Q: What does r2SCAN give for a neutral O interstitial in In2GaAlO6 (P1) (30-atom cell, from the pure elements)?
A: The defect formation energy is 1.40 eV.

Q: What does r2SCAN+SOC give for a V_Hf⁰ center (8-fold site) in Hf4MoPd3 (P4/mmm, #123) (supercell size: 32 atoms, reference: pure elements) (remark: doubtful: it includes the strain energy of another functional's geometry)?
A: The defect formation energy is 1.69 eV.

Task: estimate the LDA result for a neutral Si vacancy (next to 3 Ni, 6 Si and 1 Ti) in Ti2CoNi2Si10 (R-3m) (45-atom cell, from the pure elements) (remark: doubtful: it includes the strain energy of another functional's geometry).
Answer: defect formation energy 2.02 eV

Task: estimate the HSE06 result for a neutral S vacancy in a sheet of Hf2TiS6 (36-atom cell, from the pure elements) (remark: doubtful: it includes the strain energy of another functional's geometry).
Answer: defect formation energy 2.36 eV

Q: What does PBEsol give for a H_i⁰ center in Mg2TaPd9 (P4/mmm, #123) (supercell size: 24 atoms, reference: pure elements)?
A: The defect formation energy is -0.75 eV.

Task: estimate the MS-B86bl result for a neutral O interstitial in TaPt2S3Se3 (P3m1) (36-atom cell, from the pure elements) (remark: doubtful: it includes the strain energy of another functional's geometry).
Answer: defect formation energy -0.40 eV

Task: estimate the MACE-MPA-0 (machine-learned potential) result for a Ni_P⁰ center in BaTiNiP2 (I-4m2, #119) (supercell size: 25 atoms, reference: pure elements).
Answer: defect formation energy 2.63 eV

Task: estimate the PBEsol+D3(BJ) result for an O_i⁰ center in KGeO6I (P312, #149) (supercell size: 27 atoms, reference: pure elements) (remark: doubtful: it includes the strain energy of another functional's geometry).
Answer: defect formation energy 1.48 eV

Task: estimate the HSE06 result for a neutral H interstitial in BaSrGa2Al2 (P4mm) (24-atom cell, from the pure elements) (remark: doubtful: it includes the strain energy of another functional's geometry).
Answer: defect formation energy -0.39 eV

Q: What does PET-MAD-S 1.6 (machine-learned potential) give for a C_i⁰ center in Hf4ZrCN4 (I4mm, #107) (supercell size: 50 atoms, reference: pure elements)?
A: The defect formation energy is 4.01 eV.

Task: estimate the r2SCAN+D3(BJ) result for a neutral I vacancy in HfTeHI (R3m) (28-atom cell, from the pure elements).
Answer: defect formation energy 3.04 eV

Q: What does PBEsol give for a V_Pt⁰ center (site 2 of 3) in Sc2Pt8As (P4/mmm, #123) (supercell size: 33 atoms, reference: pure elements)?
A: The defect formation energy is 2.12 eV.

Task: estimate the r2SCAN+SOC result for a neutral C interstitial in TiTe (I41md) (36-atom cell, Ti-rich).
Answer: defect formation energy 2.01 eV

Q: What does r2SCAN give for a V_P⁰ center (next to 3 Cu) in Sr2NiCuP2 (P-6m2, #187) (supercell size: 24 atoms, reference: pure elements)?
A: The defect formation energy is 3.48 eV.

Q: What does PBEsol give for a neutral Al vacancy in Y4Zn3Al (Pmmm) (32-atom cell, from the pure elements)?
A: The defect formation energy is 1.54 eV.

Q: What does PET-OMat-S (machine-learned potential) give for a H_i⁰ center in Sc8C3Se4O (R-3m, #166) (supercell size: 32 atoms, reference: pure elements)?
A: The defect formation energy is 0.29 eV.

Task: estimate the PBEsol result for a V_As⁰ center in GaAl2P2As (Cm, #8) (supercell size: 36 atoms, reference: pure elements).
Answer: defect formation energy 3.66 eV

Task: estimate the optB86b-vdW result for a neutral H interstitial in Fr3As (P63/mmc) (24-atom cell, from the pure elements) (remark: doubtful: it includes the strain energy of another functional's geometry).
Answer: defect formation energy 0.10 eV

Q: What does PBEsol give for a neutral Cs vacancy in Cs2BiF6 (P-3m1) (27-atom cell, from the pure elements) (remark: doubtful: a missing or small moment may come from starting with too little spin, or none)?
A: The defect formation energy is 4.64 eV.

Q: What does PBEsol give for a neutral Bi vacancy (4-fold site) in Bi2OS2 (Cmc21) (30-atom cell, from the pure elements)?
A: The defect formation energy is 3.55 eV.

Q: What does LDA give for a V_S⁰ center (next to 2 Co and 2 Cu) in Co3Cu3S8 (R-3m, #166) (supercell size: 28 atoms, reference: pure elements) (remark: doubtful: it includes the strain energy of another functional's geometry)?
A: The defect formation energy is 1.95 eV.

Task: estimate the PET-OMAD-S (machine-learned potential) result for a Hg_i⁰ center in CdHg3Zn2Te6 (Pm, #6) (supercell size: 24 atoms, reference: pure elements).
Answer: defect formation energy 1.36 eV

Task: estimate the r2SCAN result for a V_Ag⁰ center (next to 12 Ag) in Au3Ag5In4 (P3m1, #156) (supercell size: 48 atoms, reference: pure elements).
Answer: defect formation energy 0.98 eV

Q: What does SevenNet-l3i5 (machine-learned potential) give for a V_P⁰ center in La3P2 (R-3m, #166) (35-atom host supercell, P-rich regime)?
A: The defect formation energy is 3.64 eV.

Task: estimate the r2SCAN+rVV10 result for an Al_P⁰ center in Al4PAs3 (I-42m, #121) (supercell size: 64 atoms, reference: pure elements).
Answer: defect formation energy 4.63 eV

Q: What does r2SCAN give for a V_In⁰ center (site 2 of 3) in In3Ga4P6As (Cm, #8) (supercell size: 28 atoms, reference: pure elements)?
A: The defect formation energy is 4.61 eV.

Task: estimate the rVV10 result for a Ta_i⁰ center in TaZrS4 (P2/m, #10) (supercell size: 24 atoms, reference: pure elements).
Answer: defect formation energy 0.03 eV

Q: What does PET-MAD-S 1.6 (machine-learned potential) give for an Ag_Al⁰ center (site 2 of 3) in Sr2AuAg3Al4 (P-4m2, #115) (supercell size: 30 atoms, reference: pure elements)?
A: The defect formation energy is 0.44 eV.

Q: What does r2SCAN+D3(BJ) give for a neutral Ge-on-Si antisite in LaIrGe2Si (I4mm) (25-atom cell, from the pure elements)?
A: The defect formation energy is 0.14 eV.

Q: What does BLYP give for a H_i⁰ center in LiTcF6 (Fm-3m, #225) (supercell size: 32 atoms, reference: pure elements) (remark: doubtful: it includes the strain energy of another functional's geometry)?
A: The defect formation energy is 3.07 eV.

Task: estimate the r2SCAN result for a v_W⁰ center (site 3 of 3) in VW5N6 (P-6m2, #187) (supercell size: 48 atoms, reference: pure elements).
Answer: defect formation energy -1.33 eV

Q: What does r2SCAN give for a v_Pd⁰ center in V3Pd2 (I4/mmm, #139) (25-atom host supercell, V-rich regime)?
A: The defect formation energy is 1.48 eV.